DFT results

With HISS, we obtain for Ag1 Ba1 Te3 V1 (#11) a max. atomic spin moment ms of 2.232 μB. Calculations on a (112̄0)-oriented Mo2 N4 Nb1 Ti1 surface (#187) (4.3 Å slab) with HSE06 hybrid DFT yield a workfunction of 3.74 eV. With DD-r2SCANH, we obtain for neutral H at an interstitial site (Hᵢ) in F4 Ge2 O1 (#9) (28 atoms/cell) (remark: doubtful) a calculated widest band gap in the vicinity of the Fermi level of 4.979 eV. With PET-OMAD-S (machine-learned potential), we obtain for C3 Ta1 V1 W1 (#156) a second-order elastic constant C44 of 200.2 GPa, a ν_VRH of 0.291, a longitudinal acoustic velocity (polycrystalline average) of 6.465 km/s, a speed of sound (shear waves, polycrystal) of 3.509 km/s and a Debye temperature ΘD from the average sound velocity of 540.9 K.